When Pd5TlSe (P4/mmm) is calculated with r2SCAN, the E_f is -0.26 eV atom⁻¹.
When Zr5Rh3S (P63/mcm) is calculated with r2SCAN, the E_f is -0.92 eV atom⁻¹.
We ran r2SCAN on Na₂PdGa (P6₃/mmc) and found that its E_f is -0.26 eV atom⁻¹.
When Pb2ScSbO6 (R3) is calculated with r2SCAN, the E_f is -2.06 eV atom⁻¹.